DFT results

Task: estimate the PBEsol result for ScIn2Al (P4/mmm).
Answer: resistivity times mean free path, ρλ (in the basal plane) 11.39 10⁻¹⁶ Ω m², resistivity times mean free path, ρλ (along c) 13.13 10⁻¹⁶ Ω m², Poisson's ratio (Hill average) 0.277, longitudinal speed of sound in a polycrystal 4.482 km/s, transverse speed of sound in a polycrystal 2.489 km/s and elastic Debye temperature 302.8 K

Experiment gives unstrained C (diamond, Fd-3m) a smallest direct gap of 7.12 eV (natural diamond, onset of direct absorption, optical absorption).
Q: What does PBEsol+D3(BJ) give for C (Fd-3m) (+2.4% uniaxial strain along [111])?
A: The calculated smallest direct gap is 4.998 eV.